Calculated properties

We ran r²SCAN+rVV10 on HoErCBr2 (P3m1) and found that its formation enthalpy is -1.59 eV per atom. We ran r²SCAN+rVV10 on La3RuI3 (P21/m) and found that its average Bader volume of La is 25.0 Å3, its average Bader volume of Ru is 33.2 Å3 and its average Bader volume of I is 48.4 Å3. We ran r²SCAN+U on FrTiVF6 (Imma) and found that its Vzz(Fr) is -3.83 ×10²¹ V/m², its (Vxx − Vyy)/Vzz at the Fr site is 0.66, its Vzz(Ti) is 6.86 ×10²¹ V/m², its (Vxx − Vyy)/Vzz at the Ti site is 0.94, its Ti quadrupolar coupling constant CQ (absolute value) is 41.0 MHz and its max. NQR freq. (Ti) is 7.94 MHz. We ran r²SCAN on Zr6AsS2 (Pnnm) and found that its N(EF) is 0.65 per eV per atom. We ran r²SCAN on WMn4Ir (F-43m) and found that its calculated band gap including spin-orbit coupling is 0.00 eV. We ran r²SCAN on KGaH4 (P42/nmc) and found that its minimum Ga–H interatomic distance is 1.58 Å and its minimum K–H interatomic distance is 2.90 Å. When Hf4Fe3Rh (Pmmm) is calculated with r²SCAN, the volume scaling exponent of the magnetic moment is 2.45 and the bulk modulus −V(∂P/∂V) is 164 GPa. We ran r²SCAN on IrPd2Zn4 (I4/mmm) and found that its Vzz(Pd) is -11.1 ×10²¹ V/m², its (Vxx − Vyy)/Vzz at the Pd site is 0.57, its Pd quadrupolar coupling constant CQ (absolute value) is 177 MHz, its max. NQR freq. (Pd) is 50.3 MHz, its Vzz(Zn) is 8.34 ×10²¹ V/m² and its (Vxx − Vyy)/Vzz at the Zn site is 0.85. When LiTl2MoCl6 (R-3m) is calculated with r²SCAN+U+rVV10, the magnetic moment per atom is 0.00 μB per atom. We ran r²SCAN on Ag5Au4Al2 (P2/m) and found that its average Bader charge of Ag is 0.08 e, its average Bader charge of Au is -1.03 e and its average Bader charge of Al is 1.86 e. We ran r²SCAN on SrAgP (P-6m2) and found that its small-sphere absorption in water over the 400–700 nm range is 7.5 μm²/μm³ and its small-sphere absorption in water over the 700–1350 nm range is 1.3 μm²/μm³. When CsLiEu2O4 (Cmcm) is calculated with r²SCAN, the μ_0M_s is 1.09 T and the spin polarisation at the Fermi level is 100 %. When SmMg2H7 (P41212) is calculated with r²SCAN, the elastic stiffness C11 is 125 GPa, the elastic stiffness C12 is 52.3 GPa, the elastic stiffness C13 is 37.4 GPa, the elastic stiffness C33 is 128 GPa, the elastic stiffness C44 is 47.2 GPa and the elastic stiffness C66 is 66.7 GPa. We ran r²SCAN on Ba5La (P2/m) and found that its cell volume per atom is 59.9 Å³ per atom. We ran r²SCAN on Y5Ge3O (P63/mcm) and found that its small-sphere absorption in water over the 400–700 nm range is 13 μm²/μm³ and its small-sphere absorption in water over the 700–1350 nm range is 6.1 μm²/μm³. When LaZrS3 (Cmcm) is calculated with r²SCAN, the electron occupation of the 5d subshell per lanthanum atom is 1.8, the electron occupation of the 4f subshell per lanthanum atom is 0.2, the occupied La 4f band center relative to the Fermi level is -2.95 eV, the electron occupation of the 4d subshell per zirconium atom is 2.7, the electron occupation of the 3p subshell per sulfur atom is 4.6 and the occupied S 3p band center relative to the Fermi level is -4.44 eV. We ran r²SCAN on Ir (R-3m) and found that its shortest Ir–Ir distance is 2.52 Å. We ran r²SCAN on Ta7Fe3B8 (P6/mmm) and found that its Im ε_inter at ħω = 3 eV is 17 and its Im ε_inter at ħω = 5 eV is 11. We ran r²SCAN on Sr6MgCu (Amm2) and found that its magnetic moment per atom is 0.04 μB per atom. We ran r²SCAN+U on SrGeMoO5 (C2/c) and found that its avg. spin mag. moment per Mo (own + induced) is 2 Bohr magnetons. We ran r²SCAN on ordered Mg1.5Zn3.5Ga (R-3m) (remark: metallic, and in good metals electrons carry most of the heat) and found that its Pugh ratio (K/G) is 4.24, its compressional wave velocity is 4.06 km/s, its transverse speed of sound is 1.72 km/s, its average speed of sound is 1.94 km/s, its TD is 227 K and its minimum lattice thermal conductivity is 0.64 W m-1 K-1. We ran r²SCAN+rVV10 on La4P2SeCl (P2/m) and found that its λ_dip (reflectance) is 610 nm and its reflectivity at the bottom of the spectral dip is 7 %. When TaFeOsGa (F-43m) is calculated with r²SCAN shifted to the HSE06 gap, the 589 nm absorption coefficient due to k-conserving transitions is 9.8 per μm and the ideal solar cell efficiency η (thickness L = 0.5 μm, direct absorption) is 15.7 %. We ran r²SCAN on Zr5Co2 (C2/c) and found that its mean imaginary part of the interband dielectric function from 800 to 2500 nm is 46. We ran r²SCAN+rVV10 on BaAuSb (I41md) and found that its formation enthalpy is -1.01 eV per atom. We ran r²SCAN on W2Ni5Ir2 (P-1) and found that its electron occupation of the 5d subshell per tungsten atom is 5.0, its occupied W 5d band center relative to the Fermi level is -3.54 eV, its electron occupation of the 3d subshell per nickel atom is 8.8, its occupied Ni 3d band center relative to the Fermi level is -2.06 eV, its electron occupation of the 5d subshell per iridium atom is 7.9 and its occupied Ir 5d band center relative to the Fermi level is -3.86 eV. When YSc2ZrO (P4/mmm) is calculated with r²SCAN, the plasma energy is 2.37 eV, the rms band velocity at the Fermi level is 2.28 ×10⁵ m/s, the bulk resistivity × electron mean free path is 21.9 ×10⁻¹⁶ Ω m², the min. plasma freq. is 2.36 eV, the Drude plasma energy (maximum over directions) is 2.39 eV and the ρ × λ (best axis) is 21.0 ×10⁻¹⁶ Ω m². We ran r²SCAN on Ca3Sn2Si4O14 (C2/c) and found that its formation enthalpy is -2.82 eV per atom. When MgNiAu2 (P4/mmm) is calculated with r²SCAN, the cell volume per atom is 15.2 Å³ per atom. We ran r²SCAN on TbMgCo4 (F-43m) and found that its average Bader volume of Tb is 15.9 Å3, its average Bader volume of Mg is 5.9 Å3 and its average Bader volume of Co is 16.1 Å3. We ran r²SCAN on MgAl2GeO6 (C2/c) and found that its Vzz(Mg) is -1.65 ×10²¹ V/m², its (Vxx − Vyy)/Vzz at the Mg site is 0.78, its Mg quadrupolar coupling constant CQ (absolute value) is 7.96 MHz, its max. NQR freq. (Mg) is 2.18 MHz, its Vzz(Al) is -1.86 ×10²¹ V/m² and its (Vxx − Vyy)/Vzz at the Al site is 0.65. When LaInSnGe (Pmmm) is calculated with r²SCAN, the optical reflectivity R at 450 nm is 64 %, the optical reflectivity R at 550 nm is 67 %, the optical reflectivity R at 633 nm is 71 % and the optical reflectivity R at 650 nm is 72 %.